Simulation summary

Q: What does r2SCAN give for Ag5Al4 (space group Immm) (+1.2% biaxial strain in the (010) plane)?
A: The longest Al bond length in the first coordination shell is 2.967 angstrom and the ε⊥ (normal to the (010) plane) is -1.729 %.